Simulation summary

Task: estimate the TPSS result for MgMoO₄ (magnesium molybdate) (I4₁/amd, no. 141).
Answer: mean electron effective mass 1.56 electron masses

Task: estimate the GGA-PBE result for Zn₂CdMgO₄ (P3m1, no. 156) (biaxial ε∥ = +2%, (112̄0) plane).
Answer: mean electron effective mass 0.17 electron masses

Task: estimate the DFT-LDA result for CdSnZn2O4 (C2/m).
Answer: mean electron effective mass 0.42 electron masses

Task: estimate the GGA-PBE result for Li2TiWO6 (R3) (remark: doubtful).
Answer: mean electron effective mass 1.43 electron masses